DFT results

Task: estimate the ωB97M-V/SMD//B3LYP-D4 result for the first transition state in the aqueous cleavage of the Si-F bond of Si(OH)3-F by water (3 further explicit waters, in pure water, associative path; at this point: Si-O forms and 2 H transfers).
Answer: Si-F Wiberg bond order (bond to the leaving group) 0.48, intrinsic atomic orbital charge on the central Si 1.92 e, intrinsic atomic orbital charge on the leaving F -0.67 e and Si-O Wiberg bond order (forming bond) 0.53

Q: What does ωB97M-V/SMD//B3LYP-D4 give for the second transition state in the aqueous cleavage of the Si-F bond of Si(OH)2F-F by water (helped by HF) (3 further explicit waters, etchant at 1 mol/L, associative path; at this point: Si-F breaks and 4 H transfers)?
A: The Si-F Wiberg bond order (bond to the leaving group) is 0.21, the intrinsic atomic orbital charge on the central Si is 1.96 e and the intrinsic atomic orbital charge on the leaving F is -0.61 e.

Task: estimate the ωB97M-V/SMD//B3LYP-D4 result for the intermediate in the aqueous cleavage of the Si-F bond of Si(SiH3)3-F (a cluster model of silicon after a halogen's etch) by NH3 (3 further explicit waters, etchant at 1 mol/L, associative path; at this point: adduct).
Answer: Si-F Wiberg bond order (bond to the leaving group) 0.35, intrinsic atomic orbital charge on the central Si 0.46 e, intrinsic atomic orbital charge on the leaving F -0.62 e and Si-N Wiberg bond order (new bond) 0.41

Task: estimate the ωB97M-V/SMD//B3LYP-D4 result for the first transition state in the aqueous cleavage of the Si-F bond of Si(OH)3-F by water (helped by NH4⁺) (3 further explicit waters, etchant at 1 mol/L, associative path; at this point: Si-O forms).
Answer: Si-F Wiberg bond order (bond to the leaving group) 0.57, intrinsic atomic orbital charge on the central Si 1.97 e, intrinsic atomic orbital charge on the leaving F -0.61 e and Si-O Wiberg bond order (forming bond) 0.18

Q: What does ωB97M-V/SMD//B3LYP-D4 give for the second transition state in the aqueous cleavage of the Si-F bond of Si(OSiH3)3-F (a cluster model of fluorinated SiO2) by acid hydrolysis with H3O⁺ (3 further explicit waters, etchant at 1 mol/L, associative path; at this point: Si-F breaks and 2 H transfers)?
A: The Si-F Wiberg bond order (bond to the leaving group) is 0.16, the intrinsic atomic orbital charge on the central Si is 1.93 e and the intrinsic atomic orbital charge on the leaving F is -0.57 e.

Q: What does ωB97M-V/SMD//B3LYP-D4 give for the first transition state in the aqueous cleavage of the Si-F bond of Si(OH)F2-F by water (3 further explicit waters, in pure water, associative path; at this point: Si-O forms)?
A: The Si-F Wiberg bond order (bond to the leaving group) is 0.64, the intrinsic atomic orbital charge on the central Si is 2.08 e, the intrinsic atomic orbital charge on the leaving F is -0.58 e and the Si-O Wiberg bond order (forming bond) is 0.14.

Q: What does ωB97M-V/SMD//B3LYP-D4 give for the second transition state in the aqueous cleavage of the Si-F bond of Si(OSiH3)2(OH)-F (a cluster model of fluorinated SiO2) by water (3 further explicit waters, in pure water, associative path; at this point: 3 H transfers)?
A: The Si-F Wiberg bond order (bond to the leaving group) is 0.45, the intrinsic atomic orbital charge on the central Si is 1.90 e and the intrinsic atomic orbital charge on the leaving F is -0.64 e.